| crystal | symmetry | case | functional | result |
|---|---|---|---|---|
| Zn4SeS3 | R3m | interstitial H | HSE06 | transition level above valence band (+1/-1) 1.78 eV; transition level below conduction band (+1/-1) 0.94 eV |
| Pb5Ti5O14 | P1 | O vacancy, site 1a at 0.8 0.89 0.59 | HSE06 | transition level above valence band (+4/+2) 0.50 eV; transition level below conduction band (+4/+2) 0.88 eV |